We ran r2SCAN meta-GGA on the (111) surface of Co8N (Fm-3m) (16.4 Å film) and found that its calculated bandgap energy is 0.00 eV. We ran r2SCAN meta-GGA on an In_Ni center in cubic NiSi₂ (No. 225) (1 in every 16 substituted) (remark: doubtful) and found that its D(E) averaged from about 0.4 eV below to about 0.4 eV above EF is 0.320 states/eV per atom. When the (101) surface of CaSc4Ga5 (P4/mmm) (9.9 Å film) is calculated with HSE03, the calculated bandgap energy is 0.00 eV. When a Nb_Ti center (11-fold site) in omega-Ti (1 in every 48 substituted) is calculated with vdW-DF2, the D(E) averaged from about 0.4 eV below to about 0.4 eV above EF is 1.265 states/eV per atom. When Sn substituting for Ge (8-fold site) in Y2Pt4InGe3 (C222) (1 in 9) is calculated with BEEF-vdW, the D(E) averaged from about 0.4 eV below to about 0.4 eV above EF is 0.548 states/eV per atom. When orthorhombic Al₄CuRu₄Nb (No. 38) is calculated with MACE-MPA-0 (machine-learned potential), the softest optical mode frequency at q = 0 (negative if unstable) is 82.15 cm^-1. We ran HSE06 hybrid DFT on a Ga_In center in trigonal InVNbC (No. 164) (25% Ga-doped) and found that its D(E) averaged from about 0.4 eV below to about 0.4 eV above EF is 0.387 states/eV per atom. When cubic SrBaSi (No. 216) is calculated with r2SCAN meta-GGA, the length of lattice vector a is 7.839 angstrom. When the (100) surface of Ba4SbTe2Br (I4/mmm) (13.8 Å film) is calculated with HISS (remark: doubtful: it includes the strain energy of another functional's geometry), the specific surface energy is 0.28 J m⁻². When SnGe4CSi2 (P1) is calculated with GFN1-xTB (tight binding), the cell volume per atom is 20.6 A^3/atom. We ran HSE06 hybrid DFT on the (001) face of orthorhombic Al₈Ir₂V (No. 71) (11.1 Å thin film) (remark: doubtful: it includes the strain energy of another functional's geometry) and found that its specific surface energy is 2.21 J m⁻². When the (10-10) face of trigonal Al₄GaFe₇ (No. 164) (7.0 Å thin film) is calculated with r2SCAN meta-GGA (remark: doubtful: it includes the strain energy of another functional's geometry), the specific surface energy is 2.07 J m⁻². When the (001) face of orthorhombic SnPt₄ (No. 74) (14.7 Å thin film) is calculated with HSE06 hybrid DFT, the D(E) averaged from about 0.2 eV below to about 0.2 eV above EF is 0.590 states/eV per atom. When the (110) face of tetragonal RhLaP (No. 109) (5.8 Å thin film) is calculated with HSEsol+SOC (remark: doubtful: it includes the strain energy of another functional's geometry), the specific surface energy is 1.28 J m⁻². When the (100) face of tetragonal SrTe₂ (No. 140) (3.5 Å thin film) is calculated with HSE06 hybrid DFT, the specific surface energy is 0.45 J m⁻². We ran r2SCAN meta-GGA on the (101) face of tetragonal Ga₂InTe₄ (No. 121) (10.9 Å thin film) and found that its calculated bandgap energy is 0.26 eV. We ran DFT-LDA on the (110) face of cubic AlTl₂NaF₆ (No. 225) (11.7 Å thin film) and found that its E_vac − E_CBM is 3.11 eV. When a Zr_Ti center in monoclinic TiBaS₄ (No. 15) (1 in every 8 substituted) is calculated with DFT-LDA (remark: doubtful: it includes the strain energy of another functional's geometry), the substitution energy is -0.41 eV. When orthorhombic ZnCdSSe (No. 31) is calculated with r2SCAN+D4, the cell volume per atom is 23.7 A^3/atom. We ran r2SCAN meta-GGA on the (100) face of tetragonal IrBaGe (No. 129) (6.3 Å thin film) and found that its calculated bandgap energy is 0.00 eV. When a neutral La vacancy (12-fold site) in La2Zn2In3 (P21/m) (28-atom cell) is calculated with r2SCAN+SOC, the D(E) averaged from about 0.4 eV below to about 0.4 eV above EF is 0.553 states/eV per atom. When the (010) face of monoclinic Au₂RhSr₈ (No. 12) (9.6 Å thin film) is calculated with BEEF-vdW, the calculated bandgap energy is 0.00 eV. We ran r2SCAN meta-GGA on a Cd_In center (next to 3 P and 1 Sb) in monoclinic Al₃In₃P₅Sb (No. 6) (1 in every 6 substituted) (remark: doubtful) and found that its calculated largest spacing between adjacent energy levels near the Fermi level is 0.375 eV. We ran DFT (PBEsol) on a Ca_Mg center in tetragonal SnIn₉Mg₂ (No. 123) (1 in every 4 substituted) and found that its substitution energy is -1.07 eV. When the (100) face of tetragonal Zn₂Rh₂Ba (No. 139) (9.0 Å thin film) is calculated with HISS, the D(E) averaged from about 0.2 eV below to about 0.2 eV above EF is 0.313 states/eV per atom. We ran r2SCAN+D3(BJ) on AsNbO4 (P-1) and found that its cell volume per atom is 13.6 A^3/atom. We ran HSEsol on the (010) face of monoclinic Ga₅InMg₆ (No. 12) (12.9 Å thin film) and found that its calculated bandgap energy is 0.00 eV. We ran SevenNet-l3i5 (machine-learned potential) on the (001) face of gamma-TaNO (6.4 Å thin film) and found that its specific surface energy is 1.10 J m⁻². When a neutral Ni_B center (3-fold site) in tetragonal NiCeB₄ (No. 139) (relative to the pure elements, supercell of 24 atoms) is calculated with SevenNet-0 (machine-learned potential), the E_form is 1.44 eV. We ran r2SCAN meta-GGA on the (100) surface of Pb2SeTe (Pmn21) (4.5 Å film) and found that its specific surface energy is 0.21 J m⁻². When a Sn_Ga center in trigonal Ga₆Y₂La (No. 162) (1 in every 18 substituted) is calculated with SG4, the substitution energy is 0.13 eV. We ran mTASK on a neutral Sbᵢ center in triclinic Al₃In₃P₄Sb₂ (No. 1) (simulation box of 48 atoms) and found that its calculated largest spacing between adjacent energy levels near the Fermi level is 0.463 eV and its calculated highest occupied to lowest unoccupied eigenvalue gap is 0.463 eV.